Computed values

formula	symmetry	case	functional	IP [eV]
2H-WTe2	P63/mmc	sheet, 2 layers	r²SCAN	4.76